Simulation summary

r2SCAN meta-GGA predicts that a neutral vacancy on the titanium sublattice in Ti₄NiAl₁₁ in P4mm has a change in total cell magnetization due to one vacancy of 1.64 μB.
r2SCAN+rVV10 predicts that a neutral In vacancy in K2In7Bi in P-4m2 has a change in total cell magnetization due to one vacancy of 0.00 μB.
r2SCAN meta-GGA gives a neutral Pd vacancy in La3Pd4Ge4 in Immm a change in total cell magnetization due to one vacancy of 0.00 μB.
r2SCAN+rVV10 predicts that a neutral S vacancy in CdAl4As4S in R3m has a change in total cell magnetization due to one vacancy of 0.00 μB.